Computed values

Compound	Space group	Functional	Shear modulus [GPa]	E-modulus [GPa]
YTe2	P4/nmm	DFT (r2SCAN)	26	69
VAl2BeO6	P212121	r2SCAN+U	143	357
RuPd2Be3	P4/mmm	DFT (r2SCAN)	93	240
Cd4RbAs3	R-3m	DFT (r2SCAN)	21	53
NaZnGe	P63/mmc	DFT (r2SCAN)	27	64
CrTbB4	Cmmm	DFT-PBE	202.9	460
ReTi2	I4/mmm	DFT (r2SCAN)	71	187
Rh3ScB	Pm-3m	DFT (r2SCAN)	104	268